crystal  space group  method  result
Hg2S2Se3Zn3  R3m, rhombohedral  HSE06 hybrid DFT  electron effective mass 0.10 m_e
ordered Cd0.375Zn0.625S  P3m1, trigonal  DFT (PBEsol)  E_form -0.73 eV per atom